## Pd8Zn2Sb(110) in C2/m, slab thickness = 7.7 Å
vdW-DF-cx results
remark: doubtful: it includes the strain energy of another functional's geometry
γ_surf: 1.91 J m-2

## Cu5Al4 in I4/mmm, (110) surface, 16.7 Å film
PBEsol results
γ_surf: 1.51 J m-2